DFT results

formula & symmetry & case & functional & computed band gap E$_{g}$ [eV] \\
\hline
monoclinic Ag$_{2}$B$_{2}$TeS$_{2}$Se & C2 & - & RS-DDH & 1.83 \\
orthorhombic Sr$_{2}$Ag$_{2}$AsPO$_{8}$ & Amm2 & ε = +2% along [010], all other strain components zero & vdW-DF-cx & 1.63 \\
1T-ZrTe2 & P-3m1 & +1.5% uniaxial strain along [1-100] & MS0 & 0.00 \\
orthorhombic Mn$_{2}$AlSi & Immm & - & PBEsol+DMFT & 0.00 \\